NbCuO$_3$ in #62 / r²SCAN / valence-band separation E$_{v1}$ − E$_{v2}$ 0.00 eV
SnBaS$_2$ in #11 / r²SCAN+rVV10 / valence-band separation E$_{v1}$ − E$_{v2}$ 0.11 eV
InMgKCl$_6$ in #163 / r²SCAN+rVV10 / valence-band separation E$_{v1}$ − E$_{v2}$ 0.00 eV
In$_2$SeS$_2$ in #109 / r²SCAN+rVV10 / valence-band separation E$_{v1}$ − E$_{v2}$ 0.00 eV